Simulation summary

Within DFT (PBEsol), orthorhombic Mo6Ta5Zr (Immm, no. 71) is found to have a lowest q = 0 optical phonon frequency ν_opt (minus sign if imaginary) of 111.5 cm-1.